Simulation summary

Calculations on a Cl atom (in Cl3HHfInO2; bonded to Hf; accepting 2 H bonds from O) of the adsorbed product of the step In-O-H* + HfCl4 → In-O-HfCl3* + HCl (earlier: InMe3 binds at O-H and loses Me as CH4, then H2O replaces the grafted group's Me with OH, releasing CH4 (twice)) on α-cristobalite SiO2(101) with 4.9 single silanols per nm² (coverage 0.61 per nm²) with r²SCAN ΔSCF on r²SCAN+rVV10 geometries (remark: its lab check passed, but had no case like this; the product may have lower forms) yield a core-level Cl 2p3/2 binding energy (from the vacuum level of the adsorbate-free surface, calibrated to one measured line) of 204.94 eV.